Calculated properties

compound, space group, system, theory, remark, result
gallium phosphide, "F-43m, #216", "stretched along [100], otherwise unconstrained", r²SCAN, -, effective elastic modulus of the slowest sound wave at tensile strain ε = 30% 3.4 GPa
silicon, "Fd-3m, #227", "stretched along [211], otherwise unconstrained", r²SCAN, -, effective elastic modulus of the slowest sound wave at tensile strain ε = 17.5% 21.8 GPa
TiN, Fm-3m, "under a constant hydrostatic pressure of 4 GPa, in tension along [100], other stresses relaxed, stress and strain counted from the hydrostatic state", r²SCAN, past the first instability in r2SCAN, effective elastic modulus of the slowest sound wave at tensile strain ε = 10% 91.2 GPa; effective elastic modulus of the slowest sound wave at tensile strain ε = 12.5% 44.6 GPa
Rh, Fm-3m, "in uniaxial strain normal to (100), lateral lattice held", r²SCAN, "run without spin, though a magnetic state lies lower at the highest stress; past the first instability in r2SCAN", effective elastic modulus of the slowest sound wave at tensile strain ε = 12% 67.5 GPa; effective elastic modulus of the slowest sound wave at tensile strain ε = 18% 17.8 GPa
tungsten, "Im-3m, #229", "(112)[-1-11] shear at a constant hydrostatic pressure of 8 GPa, other stress components relaxed, stress and strain relative to the hydrostatic state", r²SCAN, -, lowest Christoffel eigenvalue ρv² over all propagation directions at 17.5% shear strain 4.8 GPa
ruthenium, "P63/mmc, #194", "uniaxial tension along [0001] superimposed on a constant hydrostatic tensile stress of 2 GPa, other stress components relaxed, stress and strain relative to the hydrostatic state", r²SCAN, -, effective elastic modulus of the slowest sound wave at tensile strain ε = 5% 142.6 GPa
platinum dialuminide, "Fm-3m, #225", "fluorite structure, uniaxial tension along [110], all other stress components relaxed", r²SCAN, -, effective elastic modulus of the slowest sound wave at tensile strain ε = 12.5% 5.4 GPa; effective elastic modulus of the slowest sound wave at tensile strain ε = 17.5% 3.5 GPa
Mo, Im-3m, "in compression along [111], other stresses relaxed", r²SCAN, past the first instability in r2SCAN, ρv² of the softest acoustic phonon as q → 0 (compressive strain ε = 12%) 62.2 GPa; ρv² of the softest acoustic phonon as q → 0 (compressive strain ε = 20%) -32.2 GPa; ρv² of the softest acoustic phonon as q → 0 (compressive strain ε = 30%) -338.1 GPa
lithium niobate, "R3c, #161", "LiNbO3 prototype, [10-1-1] tensile loading, all other stresses zero", r²SCAN, -, effective elastic modulus of the slowest sound wave at tensile strain ε = 8.8% 7.5 GPa
carbon, "Fd-3m, #227", "uniaxial tension along [111] superimposed on a constant hydrostatic pressure of 8 GPa, other stress components relaxed, stress and strain relative to the hydrostatic state", r²SCAN, -, effective elastic modulus of the slowest sound wave at tensile strain ε = 12.5% 115.4 GPa
ruthenium aluminide, "Pm-3m, #221", "uniaxial strain ε_zz, z ⊥ (100), ε_xx = ε_yy = ε_xy = 0", r²SCAN, "run without spin, though a magnetic state lies lower at the highest stress", effective elastic modulus of the slowest sound wave at tensile strain ε = 12% 63.1 GPa; effective elastic modulus of the slowest sound wave at tensile strain ε = 15% 54.6 GPa
molybdenum disilicide, "I4/mmm, #139", "C11b-type, [001] tensile loading, transverse and shear stresses relaxed", r²SCAN, past the first instability in r2SCAN, effective elastic modulus of the slowest sound wave at tensile strain ε = 10% 93.6 GPa; effective elastic modulus of the slowest sound wave at tensile strain ε = 15% 43.0 GPa
Ir, Fm-3m, "under a constant hydrostatic tension of 2 GPa, in shear on (111) along [11-2], other stresses relaxed, stress and strain counted from the hydrostatic state", r²SCAN, past the first instability in r2SCAN, lowest Christoffel eigenvalue ρv² over all propagation directions at 12.2% shear strain 56.0 GPa
gallium oxide, "C2/m, #12", "β-gallia type, b < c < a setting, β = 104°, biaxially strained with ε_xx = ε_yy ≥ 0 and σ_zz = 0, z normal to (001)", r²SCAN, -, stiffness of the softest long-wavelength acoustic mode at 4% biaxial strain 15.1 GPa
gallium arsenide, "F-43m, #216", "uniaxial tension along [100] superimposed on a constant hydrostatic pressure of 4 GPa, other stress components relaxed, stress and strain relative to the hydrostatic state", r²SCAN, -, effective elastic modulus of the slowest sound wave at tensile strain ε = 27.5% 1.8 GPa
tungsten disilicide, "I4/mmm, #139", "C11b structure, (013)[100] shear, all other stress components relaxed", r²SCAN, -, lowest Christoffel eigenvalue ρv² over all propagation directions at 17.5% shear strain 50.9 GPa
gallium nitride, "P63mc, #186", "wurtzite, equibiaxial tensile strain in the (11-20) plane, out-of-plane stress relaxed", r²SCAN, -, stiffness of the softest long-wavelength acoustic mode at 8% biaxial strain 56.7 GPa; stiffness of the softest long-wavelength acoustic mode at 12% biaxial strain 44.1 GPa
Al, Fm-3m, "in biaxial tension in (110), equal strains in the plane, free along its normal", r²SCAN, past the first instability in r2SCAN, stiffness of the softest long-wavelength acoustic mode at 14% biaxial strain -0.6 GPa
Ta, Im-3m, "in tension along [111], other stresses relaxed", r²SCAN, the structure may change to another form before the highest stress, effective elastic modulus of the slowest sound wave at tensile strain ε = 20% 22.1 GPa
tantalum nitride, "P-6m2, #187", "WC prototype, [0001] tensile loading, all other stresses zero", r²SCAN, past the first instability in r2SCAN, effective elastic modulus of the slowest sound wave at tensile strain ε = 17.5% 43.0 GPa; effective elastic modulus of the slowest sound wave at tensile strain ε = 27.5% -44.0 GPa
cobalt disilicide, "Fm-3m, #225", "fluorite-type structure, under a constant hydrostatic pressure of 8 GPa, in shear on (001) along [110], other stresses relaxed, stress and strain counted from the hydrostatic state", r²SCAN, past the first instability in r2SCAN, lowest Christoffel eigenvalue ρv² over all propagation directions at 14% shear strain -3.5 GPa; lowest Christoffel eigenvalue ρv² over all propagation directions at 15.8% shear strain -17.8 GPa; lowest Christoffel eigenvalue ρv² over all propagation directions at 21% shear strain -20.6 GPa; lowest Christoffel eigenvalue ρv² over all propagation directions at 35% shear strain -58.0 GPa
indium phosphide, "F-43m, #216", under negative hydrostatic pressure, r²SCAN, -, minimum Christoffel stiffness over all directions and polarisations (12% mean linear strain) 16.1 GPa